Simulation summary

* reactant complex of the gas-phase ligand exchange Cu(Me-amd) + SiH3N(CH3)2 → Cu(N(CH3)2) + SiH3N(C(CH3)(NCH3))(CH3), singlet; Me-amd: N,N'-dimethylacetamidinate: ωB97M-V//ωB97X-D3(BJ) (remark: not checked against measurements) enthalpy at 298 K relative to the separated reactants -115.7 kJ/mol
* reactant complex of the gas-phase reaction Hf(N(CH3)2)4 + cyclo[NHSiH2NHSiH2] → Hf(NHSiH2NHSiH2N(CH3)2)(N(CH3)2)3, singlet; second reactant: a molecular model of a silazane ring of two Si; surface modeled: silicon nitride: r2SCAN-D4//ωB97X-D3(BJ) (remark: not checked against measurements; a structure keeps a stray imaginary mode) enthalpy at 298 K relative to the separated reactants -63.0 kJ/mol
* product complex of the gas-phase ligand exchange Ir(acac)(CO)2 + AlH(CH3)2 → IrH(CO)2 + Al(acac)(CH3)2, singlet; acac: acetylacetonate: PBE0-D3(BJ)//ωB97X-D3(BJ) (remark: not checked against measurements) enthalpy at 298 K relative to the separated reactants -191.9 kJ/mol
* the reactant complex of the gas-phase oxidative addition Ru(tmm)(CO)2 + CH3CH2I → Ru(C2H5)(tmm)I(CO)2, singlet; tmm: trimethylenemethane: ωB97M-V//ωB97X-D3(BJ) (remark: not checked against measurements) enthalpy at 298 K relative to the separated reactants -102.0 kJ/mol
* reactant complex of the gas-phase reaction Hf(MeCp)2(CH3)2 + Si(O)(OSiH3)2 → Hf(OSi(CH3)(OSiH3)2)(MeCp)2(CH3), singlet; second reactant: a molecular model of a silanone, which is an Si=O; surface modeled: silica: PBE0-D3(BJ)//ωB97X-D3(BJ) (remark: not checked against measurements) enthalpy at 298 K relative to the separated reactants -116.4 kJ/mol
* ligand-transfer intermediate in the gas-phase reaction Ga(C2H5)3 + Al(CH3)3 → Ga(C2H5)2(CH3) + Al(C2H5)(CH3)2, singlet, both breaking and forming bonds present: PW6B95-D3(BJ)//ωB97X-D3(BJ) (remark: not checked against measurements) enthalpy at 298 K relative to the separated reactants -65.7 kJ/mol
* an intermediate of the gas-phase ligand exchange NbBr5 + Al(C2H5)3 → Nb(C2H5)Br4 + Al(C2H5)2Br, singlet, with both the old and the new bonds: r2SCAN-D4//ωB97X-D3(BJ) (remark: not checked against measurements) enthalpy at 298 K relative to the separated reactants -65.4 kJ/mol
* the product complex of the gas-phase protolysis RuCp2 + HI → RuCpI + CpH, singlet: r2SCAN-D4//ωB97X-D3(BJ) (remark: not checked against measurements) enthalpy at 298 K relative to the separated reactants 4.5 kJ/mol